* ZrTeS4 (C2/m): rVV10 minimum optical phonon frequency ω_min at the Γ point (imaginary modes negative) 29.89 cm⁻¹
* Au7Cu (Fm-3m): EAM (force field) minimum optical phonon frequency ω_min at the Γ point (imaginary modes negative) 44.48 cm⁻¹